DFT results

C4Hf3Mo in Cmmm
functional: r2SCAN meta-GGA
formation energy: -0.79 eV atom⁻¹

LiMgN4WY in Pc
functional: r2SCAN meta-GGA
formation energy: -1.18 eV atom⁻¹

Hg2In4MnPb2 in P2/m
functional: r2SCAN meta-GGA
formation energy: 0.01 eV atom⁻¹

chalcopyrite ZnGeP2 in I-42d
functional: r2SCAN meta-GGA
formation energy: -0.29 eV atom⁻¹
experiment: formation enthalpy -0.251 eV/atom

Mn2Al8C5 in R-3m
functional: r2SCAN meta-GGA
formation energy: -0.09 eV atom⁻¹

scandium(III) sulfide (Sc2S3) in C2/m
functional: r2SCAN meta-GGA
formation energy: -2.12 eV atom⁻¹
experiment: Sc2S3 (Fddd): formation enthalpy -1171.5 kJ/mol (298 K)

Ba3AlSb3 in Cmce
functional: r²SCAN+rVV10
formation energy: -1.14 eV atom⁻¹

S4Sc3 in Pm-3m
functional: r2SCAN meta-GGA
formation energy: -2.10 eV atom⁻¹

Pt3S2 in R-3m
functional: r²SCAN+rVV10
formation energy: 0.15 eV atom⁻¹

Si5Sn in P-3m1
functional: r2SCAN meta-GGA
formation energy: 0.10 eV atom⁻¹

HfN4Sr4 in P-1
functional: r2SCAN meta-GGA
formation energy: -1.16 eV atom⁻¹

Cs3BaBiZrTe3 in P21/c
functional: r2SCAN meta-GGA
formation energy: -1.20 eV atom⁻¹